Th3Si2(100) slab in No. 127 | r2SCAN | work function: 2.92 eV
Ca2BiMnO6 in No. 14 | HSE06 | calculated band gap: 0.00 eV
VP6O12 in No. 148 | r2SCAN | volume: 14.8 Å³/atom
margarosanite (Ca2PbSi3O9) | DD-RSH-CAM with spin-orbit coupling | calculated excess of the least direct gap over the band gap by DD-RSH-CAM: 0.00 eV
Sr4Ta2O9 in P-3c1 | r²SCANh | volume: 15.2 Å³/atom
NaP4N7 in No. 15 | Boltzmann equation in r²SCAN | share of the lattice thermal conductivity that is tunnelling between modes at 300 K by the Boltzmann equation in r2SCAN: 2.87 % | ratio of the best direction's lattice thermal conductivity to the worst's at 300 K by the Boltzmann equation in r2SCAN: 2.66 | lattice thermal conductivity in its worst direction at 300 K by the Boltzmann equation in r2SCAN: 10.91 W/(m K) | mean width of the phonons, as a share of their frequency, at 300 K by the Boltzmann equation in r2SCAN: 0.83 % | mean lattice thermal conductivity in r2SCAN at 300 K: 19.1 W/(m K)
La2Rh3Bi2 in No. 199 | r²SCAN+rVV10 | magnetic moment: 0.00 μB/atom
Ta2MnB2 in P4/mbm | r2SCAN | largest atomic moment: 1.36 μB | magnetisation: 0.00 T | size of the spin polarisation at Fermi level: 0.00 % | lead of parallel spins over the best other order: -27 meV per magnetic atom
Ni2Bi3 in No. 167 | r2SCAN | density: 11.15 g/cm³ | cohesive energy: 3.20 eV/atom | states at Fermi level: 0.55 per eV per atom
Tb2Se3 in Pnma | Boltzmann equation in the hybrid HSE06 | share of the lattice thermal conductivity that is tunnelling between modes at 300 K by the Boltzmann equation in HSE06: 9.03 % | ratio of the best direction's lattice thermal conductivity to the worst's at 300 K by the Boltzmann equation in HSE06: 1.55 | lattice thermal conductivity in HSE06 at 300 K in the worst direction: 1.80 W/(m K) | mean width of the phonons, as a share of their frequency, at 300 K by the Boltzmann equation in HSE06: 1.40 % | mean lattice thermal conductivity at 300 K by the Boltzmann equation in HSE06: 2.16 W/(m K)
SrMg6MnO8 in P4/mmm | r²SCAN+U | largest atomic moment: 4.03 μB | magnetisation: 0.00 T | lead of parallel spins over the best other order: -54 meV per magnetic atom
Hf2(PO4)2(SO4) in No. 7 | r²SCAN+rVV10 | volume: 14.2 Å³/atom
tetragonal Ba2MgSi2O7 | Boltzmann equation in r²SCAN | share of the lattice thermal conductivity that is tunnelling between modes at 300 K by the Boltzmann equation in r2SCAN: 10.86 % | ratio of the best direction's lattice thermal conductivity to the worst's at 300 K by the Boltzmann equation in r2SCAN: 1.52 | lattice thermal conductivity in its worst direction at 300 K by the Boltzmann equation in r2SCAN: 2.69 W/(m K) | mean width of the phonons, as a share of their frequency, in r2SCAN at 300 K: 2.0 % | mean lattice thermal conductivity at 300 K by the Boltzmann equation in r2SCAN: 3.63 W/(m K)
wurtz-stannite Ag2CdGeS4, temperature: 300 | r2SCAN | lattice thermal conductivity in its best direction at 300 K by the Boltzmann equation in r2SCAN: 0.89 W/(m K) | mean lattice thermal conductivity with one isotope of each element at 300 K by the Boltzmann equation in r2SCAN: 0.77 W/(m K) | share of the heat-carrying phonons' scattering that is by four-phonon collisions at 300 K by the Boltzmann equation in r2SCAN: 27.2 % | free path beyond which half of the heat is carried at 300 K by the Boltzmann equation in r2SCAN: 28.6 nm | lattice thermal conductivity along a at 300 K by the Boltzmann equation in r2SCAN: 0.89 W/(m K) | lattice thermal conductivity along b at 300 K by the Boltzmann equation in r2SCAN: 0.62 W/(m K)
Ag2BeGeSe4 in No. 82 | r2SCAN | volume: 23.0 Å³/atom
Cu3MgV4O14 in P1 | r²SCAN+U | free path beyond which half of the heat is carried at 300 K by the Boltzmann equation in r2SCAN+U: 4.3 nm | share of the heat-carrying phonons' scattering that is by four-phonon collisions at 300 K by the Boltzmann equation in r2SCAN+U: 33.2 %